formula; symmetry; case; theory; remark; average electron effective mass [m₀]; experimental value
C6H8O4; P1, no. 1; under 2 GPa; PBEsol+D3(BJ); doubtful; 2.67; -
mercuric selenide (HgSe); P3221, no. 154; +1.6% strain applied along the [1-100] axis; DFT (PBEsol); doubtful: two programs disagree under PBEsol; 1.05; unstrained HgSe (zinc blende, F-43m): electron mass = 0.03 m_e
Hf4O4TeS3; I4mm, no. 107; -; rev-vdW-DF2; doubtful; 0.39; -
β-oxygen; R-3m, no. 166; -; DFT-LDA; -; 2.48; -
BeCdHgSe3; P3m1, no. 156; -; GLLB-SC; -; 0.09; -
Mg3ZnGa2P2N8; P1, no. 1; -; DFT (PBEsol); -; 0.31; -
Cs2InSb; P21/m, no. 11; -1% strain applied along the [010] axis; revTPSS; doubtful; 0.98; -
BWO (Bi2WO6); Aea2, no. 41; (100) in-plane biaxial strain of +2%; HSE06 hybrid DFT; -; 1.01; -
C7H8Cl2O4; C2, no. 5; under 4 GPa; TASK; doubtful; 4.59; -
dibarium trisilicate (Ba2Si3O8); P21, no. 4; (001) in-plane biaxial strain of -1.5%; r2SCAN+D3(BJ)-ATM; -; 0.47; -
Hf2TeSeH2Br2; Pm, no. 6; -; r2SCAN+D3(BJ); doubtful; 0.58; -
LiCdSeH; R-3m, no. 166; keeping the LiZnSeH lattice; r2SCAN meta-GGA; -; 0.41; -
C12H10Cl2HgN2O4; P-1, no. 2; -; r2SCAN+D3(BJ); -; 5.36; -
K3AlF6; I4/mmm; -; vdW-DF-cx; -; 0.57; -
pyrite-type SiN2; -; (001) in-plane biaxial strain of -1.2%; DFT-LDA; doubtful; 0.56; -
Hf2GeSiO8; I-4, no. 82; -; r2SCAN meta-GGA; -; 1.40; -
Rb2CaF2I2; I4/mmm, no. 139; -; OFR2; -; 0.36; -
potassium hydrogen difluoride (KHF2); P63/mmc, no. 194; keeping the TlHF2 lattice; DFT (PBEsol); -; 0.65; -
C16H10ZnN4S4; C2, no. 5; (010) in-plane biaxial strain of -1%; r2SCAN+D3(BJ); -; 2.56; -
B5PAs3Sb; R3m, no. 160; (0001) in-plane biaxial strain of +1%; GFN1-xTB (tight binding); -; 0.39; -
Li2CaMgBr6; R3, no. 146; -; HSE06 hybrid DFT; -; 0.34; -
Cs2LiAlH6; Fm-3m, no. 225; -; DFT (PBEsol); -; 0.44; -
selenium oxydifluoride (SeOF2); Pca21, no. 29; -; revTPSS; -; 1.08; -
NaLiCa2I6; R3; -; DFT (PBEsol); -; 0.83; -